Computed values

Calculations on HfGeSi$_4$N$_8$ in F-43m, No. 216 with DFT-PBE yield a theoretical minimum direct band gap of 2.897 eV.